Calculations on charge-compensated Y/Ti co-doped polar orthorhombic HfO2 (Pca2_1) with Y on 12.5% and Ti on 6.25% of cation sites and vacancies on 3.12% of O sites (zero stress, single Hf26Y4Ti2O62 SQS, homogeneous polarization switching via the tetragonal phase) with r2SCAN+rVV10 (remark: not checked against measurements; the polar phase is strongly distorted; the tetragonal structure is distorted; the reversed state isn't stable) yield a barrier to the t-phase of 39.2 meV per formula unit. Calculations on Pca2₁ Hf0.5Zr0.5O2 with 6.25% Ca on cation sites, compensated by vacancies on 3.12% of O sites ((001)-oriented film at -2% epitaxial strain, biaxial, one Hf15Zr15Ca2O62 special quasirandom structure, uniform switching through the t-phase) with r2SCAN+rVV10 (remark: not checked against measurements; the tetragonal structure is distorted; the reversed state isn't stable) yield a barrier to the t-phase of 33.1 meV per formula unit.